Compound; Space group; System; Method; ρλ along the a axis at constant λ [×10⁻¹⁶ Ω m²]; ρ₀λ product along b (constant mean free path approximation) [×10⁻¹⁶ Ω m²]; ρ₀λ product along c (constant mean free path approximation) [×10⁻¹⁶ Ω m²]; Constant-mean-free-path ρλ (harmonic mean over the three principal axes) [×10⁻¹⁶ Ω m²]
HfPtSi; Pnma, #62; relaxed using the r2SCAN functional, b the shortest axis and c the longest; PBEsol; 168; 106; 170; 141
BaNi2P4; Immm; r2SCAN structure, axes a < b < c; HSE06; 38.8; 18.5; 36.4; 27.9